Calculated properties

MACE-MPA-0 (machine-learned potential) predicts that Ti6MoCu (space group Pmmm) has a bulk modulus of 119 GPa.